First-principles data

glassy In₂O₃, O atom (bonded to 4 In; 2.92 Å from the defect) at an O vacancy (charge +2; the missing O was bonded to 4 In; nearest metals In at 2.3 Å, In at 2.5 Å, In at 2.5 Å, In at 2.6 Å and In at 3.1 Å) | HSE06 on r2SCAN geometries (remark: such values missed their lab check; a learned potential made the glass) | ¹⁷O NMR quadrupolar coupling parameter C_Q -2.68 MHz
isolated Ti⁰–Br⁰ atom pair, lowest-energy state found, classical scattering from the repulsive branch, Ti incident on Br at rest, as a function of laboratory energy | scalar-relativistic r2SCAN (remark: not checked against measurements) | nuclear stopping power per unit atomic number density at 160 eV 302 eV Å² | nuclear stopping power per unit atomic number density at 480 eV 546 eV Å² | nuclear stopping power per unit atomic number density at 1599 eV 906 eV Å² | nuclear stopping power per unit atomic number density at 4797 eV 1340 eV Å²
5-layer stack of BN in Ab Bc Ab Bc Ca stacking, stacking sequence read from the bottom up, capital letters denote anions | rev-vdW-DF2 (remark: not checked against measurements) | lattice constant (fixed at the monolayer value) 2.509 Å | binding energy per pair of adjacent layers 21.32 meV/Å^2 | electrostatic potential offset between vacuum plateaus (top minus bottom) 275.2 mV | vertical 2D polarization (up is positive) 2.437 pC/m
rutile SnO2 [P42/mnm], C on O's site, charge +4, C relaxed off the site, like an interstitial beside a vacancy, no free-carrier scattering, 1e20 defects/cm³ | r2SCAN + T-matrix and Boltzmann transport (remark: this method missed its lab check on dopants that give free carriers; the defect's scattering is probably a little low) | mean defect-induced phonon scattering rate at 1.5 THz 41 ns⁻¹ | mean defect-induced phonon scattering rate at 2 THz 220 ns⁻¹ | mean defect-induced phonon scattering rate at 3 THz 220 ns⁻¹ | mean defect-induced phonon scattering rate at 4 THz 170 ns⁻¹ | mean defect-induced phonon scattering rate at 6 THz 200 ns⁻¹ | mean defect-induced phonon scattering rate at 8 THz 200 ns⁻¹
clean W(110), HfCl4 adsorbed on a full inhibitor layer of thiophene (bound by thiophene → C4H4S*; 2.7 per nm²), less one molecule per cell,, 1.48 nm² periodic slab, gas held at 10 Pa | transition-state theory on rev-vdW-DF2//r2SCAN+rVV10 (remark: not checked against measurements; with estimated vibrations) | log10 of the equilibrium fractional coverage by the intact molecule at 250 °C, ignoring reactions 0.0
the gas-phase dissociative ionization e⁻ + HfF4(py) → HfF3(py) + F⁺ + 2 e⁻, py: pyridine | ωB97M-V//ωB97X-D3(BJ) (remark: not checked against measurements) | Eth (thermochemical, 0 K) 24.10 eV
[Ga(C₂H₄NO₂)(H₂O)₄]²⁺(aq), octahedral, singlet, ligand bound by 1 amine N and 1 carboxyl O; ligand, in any protonation state: glycinate | ωB97M-V/SMD//B3LYP-D4 with no outer waters | Ga IAO atomic charge 1.37 e | intrinsic atomic orbital charge on the glycinate ligand -0.34 e | mean IAO charge of the aqua ligands 0.24 e | most positive IAO partial charge among the hydrogen atoms 0.456 e
the gas-phase addition MoO2F2 + HI → MoO(OH)F2I | transition-state theory with Eckart tunneling on r2SCAN-D4//ωB97X-D3(BJ) (remark: not checked against measurements; may be far slower at low pressure) | log₁₀[k∞(100 °C)/(cm³ molec⁻¹ s⁻¹)] -18.5 | log₁₀[k∞(200 °C)/(cm³ molec⁻¹ s⁻¹)] -17.4 | log₁₀[k∞(300 °C)/(cm³ molec⁻¹ s⁻¹)] -16.7 | log₁₀[k∞(400 °C)/(cm³ molec⁻¹ s⁻¹)] -16.2
gaseous Nb(O)Me2, name: dimethyloxoniobium | ωB97M-V without VV10//ωB97X-D3(BJ) | total dipole moment 3.21 D
clean Ru(0001), reaction Ru(EtCp)2 → C14H17Ru* + H* (by C-H scission; Ru(EtCp)2 = bis(ethylcyclopentadienyl)ruthenium) at a full inhibitor layer of aniline (bound by aniline → C6H6N* + ½ H2; 1.9 per nm²), in-plane cell area 1.57 nm² | optB88-vdW//r2SCAN+rVV10 (remark: not checked against measurements) | transition-state energy relative to the separated reactants -0.57 eV | surface reaction barrier starting from the adsorbed state 0.59 eV | shift of the transition-state energy by the inhibitor, inhibited less uninhibited surface, each at its best site 1.11 eV | E(adsorbed products) − E(separated reactants) -1.29 eV
OH-terminated amorphous HfO₂ (6.7 OH nm⁻²), reaction O-[C3H9Si]* + MoCl5 → O-MoCl4* + [C3H9Si]Cl at a full inhibitor layer of (dimethylamino)trimethylsilane (bound by SiMe3(NMe2) + H* → SiC3H9* + C2H7N; 2.5 per nm²), less one molecule per cell,, in-plane cell area 1.19 nm² | HSE06-D3(BJ)//r2SCAN+rVV10 (remark: not checked against measurements; one patch of a glass that a learned potential made; other bonds change too) | transition-state energy relative to the separated reactants -0.12 eV | surface reaction barrier starting from the adsorbed state 2.49 eV | E(adsorbed products) − E(separated reactants) -2.48 eV | reaction energy from the separated reactants to the separated products -1.66 eV
gaseous ZrCl2(OH), name: dichloro(hydroxo)zirconium | ωB97M-V without VV10//ωB97X-D3(BJ) (remark: not checked against measurements) | orientationally averaged static electronic polarizability 11.5 Å³
ZrC [Fm3̄m, cubic], interstitial H (Hᵢ) diffusion, in H₂ at 1 bar, quantum tunnelling not included, treated as a dilute solid solution with no compound phases | RPBE + harmonic transition-state theory on rescaled r2SCAN geometries and vibrations (remark: not checked against measurements) | base-10 logarithm of the permeability in atoms per meter per second at 100 °C 0.0 | base-10 logarithm of the permeability in atoms per meter per second at 400 °C 8.4 | base-10 logarithm of the permeability in atoms per meter per second at 800 °C 12.3
the gas-phase reaction Al(CH3O)(CH3)2 → AlH(CH3)2 + HCHO | transition-state theory on PBE0-D3(BJ) with Lindemann falloff (remark: the same calculation in ωB97M-V missed its lab check on main-group rates; the saddle lies below the separated products) | log10 of the rate coefficient in s⁻¹ at 300 °C with N₂ as bath gas at 100 Pa -4.7
amorphous In-Zn-O with In:Zn = 1:2, In atom (bonded to 5 O; 2.62 Å from the defect) at an O vacancy (charge +2; the missing O was bonded to 3 In and 2 Zn; nearest metals Zn at 2.2 Å, In at 2.4 Å, In at 2.4 Å, Zn at 2.4 Å and In at 2.6 Å) | r2SCAN (remark: such values missed their lab check, which had only other elements; a learned potential made the glass) | C_Q(¹¹⁵In) 214 MHz | EFG tensor asymmetry 0.74
W/o-Hf₀.₅Zr₀.₅O₂/W stack in short circuit ((001)-oriented Pca2_1 film, (110)-oriented metal), 8 cation planes thick, ordered alloy, bcc W strained to fit the film, abrupt single-domain model, polarization counted from cubic fluorite, with 1/2 O removed and 1/2 F added for each outermost cation at its top interface, polarized away from the top interface | PBEsol on r2SCAN+rVV10 geometries (remark: not checked against measurements) | change in electron barrier height at the top interface relative to the stoichiometric interface -0.23 eV